Relaxed structures from a DFT study of the reaction Sb(CH3)3(g) → Sb(CH3)2* + CH3* (dissociative adsorption; Sb(CH3)2 goes to the As atom and CH3 to the Ga atom) at a threefold atom at the trench's edge and the dimer atom that it bears (bare Ga and bare As) on clean GaAs(001)-β2(2×4)

They can include metastable forms and reference structures, such as a clean host or a free molecule. Learned potentials proposed many of the starting structures, and made any amorphous part.

A slab (As56C3Ga44H33Sb), relaxed in r2SCAN+rVV10 with the first 56 atoms held:
137
Lattice="15.9741 0 0 0 15.9741 0 0 0 25" pbc="T T F"
H 0.833 0 6
H 3.16 0 6
H 7.154 0 6
H 8.82 0 6
H 11.147 0 6
H 15.141 0 6
H 3.16 3.994 6
H 4.827 3.994 6
H 7.154 3.994 6
H 11.147 3.994 6
H 12.814 3.994 6
H 15.141 3.994 6
H 0.833 7.987 6
H 3.16 7.987 6
H 7.154 7.987 6
H 8.82 7.987 6
H 11.147 7.987 6
H 15.141 7.987 6
H 3.16 11.981 6
H 4.827 11.981 6
H 7.154 11.981 6
H 11.147 11.981 6
H 12.814 11.981 6
H 15.141 11.981 6
As 1.997 0 6.994
As 5.99 0 6.994
As 9.984 0 6.994
As 13.977 0 6.994
As 1.997 3.994 6.994
As 5.99 3.994 6.994
As 9.984 3.994 6.994
As 13.977 3.994 6.994
As 1.997 7.987 6.994
As 5.99 7.987 6.994
As 9.984 7.987 6.994
As 13.977 7.987 6.994
As 1.997 11.981 6.994
As 5.99 11.981 6.994
As 9.984 11.981 6.994
As 13.977 11.981 6.994
Ga 1.997 1.997 8.406
Ga 5.99 1.997 8.406
Ga 9.984 1.997 8.406
Ga 13.977 1.997 8.406
Ga 1.997 5.99 8.406
Ga 5.99 5.99 8.406
Ga 9.984 5.99 8.406
Ga 13.977 5.99 8.406
Ga 1.997 9.984 8.406
Ga 5.99 9.984 8.406
Ga 9.984 9.984 8.406
Ga 13.977 9.984 8.406
Ga 1.997 13.977 8.406
Ga 5.99 13.977 8.406
Ga 9.984 13.977 8.406
Ga 13.977 13.977 8.406
As 4.014 2.009 9.81
As 11.973 1.961 9.758
As 0.047 2.075 9.76
As 8.004 2.084 9.806
As 8.003 5.907 9.804
As 4.015 5.981 9.813
As 4.014 9.992 9.811
As 11.973 9.956 9.757
As 0.046 10.062 9.761
As 8.003 10.057 9.803
As 8.004 13.896 9.806
As 4.015 13.967 9.812
As 15.954 5.949 9.9
As 12.048 5.99 9.909
As 15.957 13.937 9.897
As 12.046 13.977 9.902
Ga 8.054 0.003 11.067
Ga 8.057 7.978 11.076
Ga 4.08 0.002 11.157
Ga 12.327 0.07 11.226
Ga 15.79 0.101 11.16
Ga 4.082 7.987 11.164
Ga 12.298 8.071 11.234
Ga 15.792 8.089 11.162
Ga 12.173 3.879 11.28
Ga 4.11 3.994 11.292
Ga 12.194 11.88 11.269
Ga 4.105 11.979 11.288
Ga 8.051 11.975 11.343
Ga 15.925 3.918 11.354
Ga 8.057 3.998 11.356
Ga 15.925 11.908 11.351
As 10.147 -0.001 12.417
As 10.129 7.986 12.41
As 1.953 0.013 12.452
As 6.091 0.001 12.467
As 1.95 7.996 12.46
As 6.092 7.982 12.472
As 14.076 0.721 12.811
As 14.03 3.254 12.798
As 2.095 3.992 12.768
As 6.07 3.998 12.848
As 10.08 3.989 12.761
As 14.068 8.735 12.8
As 14.032 11.268 12.811
As 2.094 11.976 12.764
As 6.067 11.977 12.845
As 10.083 11.971 12.772
Ga 2.689 1.852 13.821
Ga 9.484 1.853 13.801
Ga 2.683 6.14 13.809
Ga 2.688 9.838 13.824
Ga 9.459 9.831 13.804
Ga 2.677 14.128 13.801
Ga 9.47 14.119 13.796
Ga 9.788 6.147 13.964
Ga 6.088 1.799 14.099
Ga 6.111 6.193 14.115
Ga 6.087 9.776 14.107
Ga 6.083 14.177 14.098
H 14.475 6.403 14.629
H 14.19 4.84 15.439
C 14.057 5.917 15.508
As 4.143 1.248 15.608
As 8.04 1.254 15.605
Sb 11.963 6.35 15.638
As 4.136 6.728 15.599
As 8.05 6.708 15.593
As 4.139 9.237 15.613
As 8.036 9.219 15.619
As 4.132 14.715 15.597
As 8.035 14.717 15.606
H 12.366 9.018 15.68
H 14.522 6.312 16.412
C 12.026 8.327 16.451
H 11.031 8.607 16.794
H 11.6 4.171 17.187
H 12.726 8.339 17.286
C 11.507 5.234 17.404
H 10.486 5.453 17.709
H 12.203 5.51 18.194

A slab (As56C3Ga44H33Sb), relaxed in r2SCAN+rVV10 with the first 56 atoms held:
137
Lattice="15.9741 0 0 0 15.9741 0 0 0 25" pbc="T T F"
H 0.833 0 6
H 3.16 0 6
H 7.154 0 6
H 8.82 0 6
H 11.147 0 6
H 15.141 0 6
H 3.16 3.994 6
H 4.827 3.994 6
H 7.154 3.994 6
H 11.147 3.994 6
H 12.814 3.994 6
H 15.141 3.994 6
H 0.833 7.987 6
H 3.16 7.987 6
H 7.154 7.987 6
H 8.82 7.987 6
H 11.147 7.987 6
H 15.141 7.987 6
H 3.16 11.981 6
H 4.827 11.981 6
H 7.154 11.981 6
H 11.147 11.981 6
H 12.814 11.981 6
H 15.141 11.981 6
As 1.997 0 6.994
As 5.99 0 6.994
As 9.984 0 6.994
As 13.977 0 6.994
As 1.997 3.994 6.994
As 5.99 3.994 6.994
As 9.984 3.994 6.994
As 13.977 3.994 6.994
As 1.997 7.987 6.994
As 5.99 7.987 6.994
As 9.984 7.987 6.994
As 13.977 7.987 6.994
As 1.997 11.981 6.994
As 5.99 11.981 6.994
As 9.984 11.981 6.994
As 13.977 11.981 6.994
Ga 1.997 1.997 8.406
Ga 5.99 1.997 8.406
Ga 9.984 1.997 8.406
Ga 13.977 1.997 8.406
Ga 1.997 5.99 8.406
Ga 5.99 5.99 8.406
Ga 9.984 5.99 8.406
Ga 13.977 5.99 8.406
Ga 1.997 9.984 8.406
Ga 5.99 9.984 8.406
Ga 9.984 9.984 8.406
Ga 13.977 9.984 8.406
Ga 1.997 13.977 8.406
Ga 5.99 13.977 8.406
Ga 9.984 13.977 8.406
Ga 13.977 13.977 8.406
As 4.015 2.004 9.809
As 11.972 1.966 9.761
As 0.047 2.076 9.76
As 8.005 2.078 9.805
As 8.006 5.923 9.812
As 4.014 5.975 9.809
As 4.014 9.992 9.809
As 11.969 9.951 9.764
As 0.047 10.063 9.758
As 8.005 10.066 9.806
As 8.006 13.885 9.813
As 4.014 13.964 9.81
As 15.955 5.948 9.897
As 12.047 5.99 9.903
As 15.956 13.943 9.895
As 12.046 13.983 9.902
Ga 8.067 8.002 11.092
Ga 8.054 15.97 11.067
Ga 12.329 0.077 11.231
Ga 15.787 0.106 11.163
Ga 4.08 7.982 11.154
Ga 12.293 8.054 11.237
Ga 15.796 8.088 11.155
Ga 4.08 15.971 11.157
Ga 12.198 3.891 11.272
Ga 4.104 3.989 11.286
Ga 8.051 3.998 11.344
Ga 12.168 11.887 11.272
Ga 15.929 11.913 11.341
Ga 4.108 11.978 11.288
Ga 15.921 3.919 11.351
Ga 8.063 11.966 11.366
As 10.147 0.012 12.419
As 1.95 7.996 12.45
As 10.139 8.017 12.445
As 1.952 0.009 12.451
As 6.084 7.981 12.467
As 6.09 15.968 12.467
As 14.077 0.736 12.817
As 14.035 3.275 12.813
As 2.092 3.985 12.761
As 6.064 3.987 12.844
As 10.083 3.987 12.775
As 14.07 8.734 12.787
As 14.029 11.272 12.78
As 2.092 11.974 12.761
As 6.064 11.968 12.846
As 10.087 11.958 12.785
Ga 2.685 1.848 13.82
Ga 9.46 1.851 13.814
Ga 2.669 6.135 13.8
Ga 9.461 6.139 13.791
Ga 2.678 9.836 13.821
Ga 2.676 14.123 13.799
Ga 9.494 14.116 13.787
Ga 9.762 9.83 14.032
Ga 6.082 1.787 14.103
Ga 6.07 6.186 14.101
Ga 6.077 9.769 14.104
Ga 6.084 14.166 14.096
H 12.614 6.984 15.251
As 4.136 1.244 15.61
As 8.028 1.238 15.617
As 4.115 6.724 15.599
As 8.02 6.732 15.605
As 4.118 9.233 15.609
As 7.984 9.242 15.602
H 14.486 9.848 15.582
As 4.131 14.71 15.594
As 8.043 14.701 15.594
Sb 11.824 9.495 15.873
C 12.182 7.404 16.158
H 13.769 11.361 16.176
C 13.777 10.279 16.284
H 11.237 6.914 16.391
H 12.876 7.278 16.989
H 14.02 9.995 17.308
C 10.972 9.934 17.789
H 10.044 9.38 17.909
H 10.761 11 17.859
H 11.688 9.648 18.56
